{"compound": "BaCaHP", "space_group": "P6_3mc, No. 186", "method": "r2SCAN", "E_f [eV atom⁻¹]": -1.06}
{"compound": "CaMnC2O6", "space_group": "R-3", "method": "HLE17", "max. atomic spin moment ms [Bohr magnetons]": 4.684}
{"compound": "BRu6Ti2", "space_group": "Fm-3m, No. 225", "method": "r2SCAN", "E_f [eV atom⁻¹]": -0.33}
{"compound": "C2SiGe3", "space_group": "Cm", "method": "r2SCAN", "mean distance between the carbon site and the 4 closest atoms [Å]": 1.904}
{"compound": "rock salt BaO", "space_group": "Fm-3m, No. 225", "system": "at 1 GPa", "method": "WC", "V/N [Å3/atom]": 20.4}
{"compound": "AsGaIn3P3", "space_group": "R3m, No. 160", "method": "HSE06", "calculated electronic band gap [eV]": 0.84}
{"compound": "VNIBr3", "space_group": "P-1", "method": "HSE06+D3(BJ)", "lowest zone-center optical phonon frequency (negative if imaginary) [cm-1]": 38.74}
{"compound": "Ti2MnVPt4", "space_group": "Cmmm", "method": "HSE06", "DOS near EF (about ±0.2 eV) [states/eV per atom]": 0.362, "DOS spin polarization near EF [%]": -3.61, "max. atomic spin moment ms [Bohr magnetons]": 4.315}
{"compound": "CsH2I4Rb", "space_group": "I422, No. 97", "method": "HSE06", "incompressibility [GPa]": 8}
{"compound": "BaMg2Cu2", "space_group": "I4/mmm", "method": "rev-vdW-DF2", "DOS near EF (about ±0.2 eV) [states/eV per atom]": 0.523}
{"compound": "BaMg2Sb2", "space_group": "P-3m1", "method": "PBEsol", "calculated electronic band gap [eV]": 0.81}
{"compound": "Al2KNbO6", "space_group": "C2/m, No. 12", "method": "MACE-MPA-0 (machine-learned potential)", "remark": "without LO-TO splitting", "highest phonon wavenumber at q = 0 (without LO–TO splitting) [cm-1]": 867}
{"compound": "CaRu2GeAs", "space_group": "I4mm", "method": "r2SCAN", "E_f [eV atom⁻¹]": -0.67}
{"compound": "ordered Zn0.75Hg0.25Se", "space_group": "Cm, No. 8", "method": "PBEsol", "E_f [eV atom⁻¹]": -0.53}
{"compound": "PbCd2Se3", "space_group": "Imm2", "system": "on the lattice of PbCd2S3", "method": "PBEsol", "lowest zone-center optical phonon frequency (negative if imaginary) [cm-1]": -36.94, "average electronic part of the relative permittivity": 8.014, "isotropically averaged refractive index n(λ → ∞)": 2.831}
{"compound": "GaRu2W", "space_group": "P4/mmm, No. 123", "method": "vdW-DF3-opt1", "E_f [eV atom⁻¹]": -0.18}